- AgCuCdGeSe4 (I-4), Li substitutional on Cd (Li_Cd): HSE06 (0/−) acceptor level above the valence band 0.05 eV, (0/−) acceptor level below the conduction band 0.76 eV
- HgGaSbTe (R3m): r2SCAN+rVV10 D(EF) with spin-orbit interaction 0.00 per eV per atom
- TiRu3O8 (Immm), neutral Ti vacancy (V_Ti), Ti-rich regime: r2SCAN formation energy before relaxation 12.19 eV
- Cd2SnSiP4 (I-4): r2SCAN energy above hull (E_hull) 4 meV/atom, atomization energy per atom 3.18 eV atom⁻¹, density 4.41 g cm⁻³, spin-orbit-corrected formation energy per atom -0.230 eV atom⁻¹